Crystal; Space group; Functional; Result
InSnSb; P6_3mc, No. 186; hybrid DFT (HSE06); "Voigt–Reuss–Hill shear modulus 21.75 GPa; isotropic Young's modulus in the Voigt–Reuss–Hill (VRH) scheme 54.60 GPa; elastic tensor component C11 62.80 GPa; elastic tensor component C12 30.10 GPa; elastic tensor component C13 23.19 GPa; elastic tensor component C33 57.45 GPa"
RhCu5; Cmmm; PET-MAD-S 1.6 (machine-learned potential); "Voigt–Reuss–Hill shear modulus 59.02 GPa; isotropic Young's modulus in the Voigt–Reuss–Hill (VRH) scheme 156.5 GPa; Voigt-Reuss-Hill Poisson ratio ν_VRH 0.325; v_L (polycrystal) 4.837 km s⁻¹; transverse sound velocity v_t of the polycrystalline aggregate 2.461 km s⁻¹; θ_D from the mean sound velocity 359.2 K"
Li2TaBiO6; R3, No. 146; MACE-MPA-0 (machine-learned potential); "Voigt–Reuss–Hill shear modulus 71.96 GPa; isotropic Young's modulus in the Voigt–Reuss–Hill (VRH) scheme 175.4 GPa; elastic tensor component C11 183.6 GPa; elastic tensor component C12 45.04 GPa; elastic tensor component C13 67.86 GPa; elastic tensor component C33 212.8 GPa"
Sr2SnTe3Se; Ama2; MACE-MPA-0 (machine-learned potential); "Voigt–Reuss–Hill shear modulus 11.87 GPa; isotropic Young's modulus in the Voigt–Reuss–Hill (VRH) scheme 30.45 GPa; Voigt-Reuss-Hill Poisson ratio ν_VRH 0.283; v_L (polycrystal) 2.823 km s⁻¹; transverse sound velocity v_t of the polycrystalline aggregate 1.553 km s⁻¹; θ_D from the mean sound velocity 155.4 K"
Cs2SN2; R-3m, No. 166; PET-MAD-S 1.6+D3(BJ) (machine-learned potential); "Voigt–Reuss–Hill shear modulus 9.44 GPa; isotropic Young's modulus in the Voigt–Reuss–Hill (VRH) scheme 23.76 GPa; elastic tensor component C11 29.89 GPa; elastic tensor component C12 10.47 GPa; elastic tensor component C13 7.84 GPa; elastic tensor component C33 35.42 GPa"
TiPtSi; P6_3mc, No. 186; PET-OMat-S (machine-learned potential); "Voigt–Reuss–Hill shear modulus 60.55 GPa; isotropic Young's modulus in the Voigt–Reuss–Hill (VRH) scheme 161.6 GPa; elastic tensor component C11 275.6 GPa; elastic tensor component C12 162.9 GPa; elastic tensor component C13 113.0 GPa; elastic tensor component C33 187.3 GPa"
SrCaAu2P2; P-3m1, No. 164; PET-MAD-S 1.6 (machine-learned potential); "Voigt–Reuss–Hill shear modulus 39.40 GPa; isotropic Young's modulus in the Voigt–Reuss–Hill (VRH) scheme 98.91 GPa; elastic tensor component C11 152.5 GPa; elastic tensor component C12 52.56 GPa; elastic tensor component C13 34.45 GPa; elastic tensor component C33 87.06 GPa"
CaScSeS; R3m, No. 160; PET-MAD-S 1.6 (machine-learned potential); "Voigt–Reuss–Hill shear modulus 45.30 GPa; isotropic Young's modulus in the Voigt–Reuss–Hill (VRH) scheme 112.6 GPa; elastic tensor component C11 128.7 GPa; elastic tensor component C12 35.60 GPa; elastic tensor component C13 52.57 GPa; elastic tensor component C33 117.0 GPa"
Cu10CoNi; I4/mmm, No. 139; PET-OMat-S (machine-learned potential); "Voigt–Reuss–Hill shear modulus 53.61 GPa; isotropic Young's modulus in the Voigt–Reuss–Hill (VRH) scheme 143.8 GPa; elastic tensor component C11 188.8 GPa; elastic tensor component C12 134.0 GPa; elastic tensor component C13 131.2 GPa; elastic tensor component C33 186.1 GPa"
MgHgSn2As4; I-4; DFT (PBEsol); "Voigt–Reuss–Hill shear modulus 21.97 GPa; isotropic Young's modulus in the Voigt–Reuss–Hill (VRH) scheme 57.89 GPa; Γ-point frequency of the computational cell's topmost phonon branch 283.8 cm⁻¹; energy of mixing ΔE_mix (reference states: HgSnAs2 and MgSnAs2, both in space group I-42d) 2.383 meV per atom; Voigt-Reuss-Hill Poisson ratio ν_VRH 0.317; v_L (polycrystal) 3.799 km s⁻¹"
Ti4CuAl3; P4/mmm, No. 123; EAM (force field); "Voigt–Reuss–Hill shear modulus 26.40 GPa; isotropic Young's modulus in the Voigt–Reuss–Hill (VRH) scheme 71.20 GPa; elastic tensor component C11 132.6 GPa; elastic tensor component C12 45.57 GPa; elastic tensor component C13 67.56 GPa; elastic tensor component C33 86.34 GPa"
GaAl3Sb4; Cm, No. 8; DFT (r2SCAN); "Voigt–Reuss–Hill shear modulus 32.10 GPa; isotropic Young's modulus in the Voigt–Reuss–Hill (VRH) scheme 80.65 GPa; Voigt-Reuss-Hill Poisson ratio ν_VRH 0.256; empirical Vickers hardness estimate 4.847 GPa; v_L (polycrystal) 4.664 km s⁻¹"
KBaAs; P6_3/mmc, No. 194; PET-OMat-S (machine-learned potential); "Voigt–Reuss–Hill shear modulus 13.58 GPa; isotropic Young's modulus in the Voigt–Reuss–Hill (VRH) scheme 34.53 GPa; elastic tensor component C11 43.45 GPa; elastic tensor component C12 26.73 GPa; elastic tensor component C13 12.28 GPa; elastic tensor component C33 39.88 GPa"
Ta3NbCo4Si4; P-43m, No. 215; GAM; "Voigt–Reuss–Hill shear modulus 127.9 GPa; isotropic Young's modulus in the Voigt–Reuss–Hill (VRH) scheme 320.9 GPa; Γ-point frequency of the computational cell's topmost phonon branch 389.4 cm⁻¹; energy of mixing ΔE_mix (reference states: NbCoSi and TaCoSi, both in space group F-43m) -0.205 meV per atom; Voigt-Reuss-Hill Poisson ratio ν_VRH 0.255; v_L (polycrystal) 6.415 km s⁻¹"
Y2LuAlO6; R-3, No. 148; SevenNet-l3i5+D3(BJ) (machine-learned potential); "Voigt–Reuss–Hill shear modulus 66.91 GPa; isotropic Young's modulus in the Voigt–Reuss–Hill (VRH) scheme 173.5 GPa; elastic tensor component C11 311.2 GPa; elastic tensor component C12 130.0 GPa; elastic tensor component C13 55.21 GPa; elastic tensor component C33 218.2 GPa"
In2Ga2P3Sb; Cmm2, No. 35; DFT (PBEsol); "Voigt–Reuss–Hill shear modulus 33.80 GPa; isotropic Young's modulus in the Voigt–Reuss–Hill (VRH) scheme 86.35 GPa; Voigt-Reuss-Hill Poisson ratio ν_VRH 0.277; empirical Vickers hardness estimate 5.104 GPa; v_L (polycrystal) 4.727 km s⁻¹; transverse sound velocity v_t of the polycrystalline aggregate 2.624 km s⁻¹"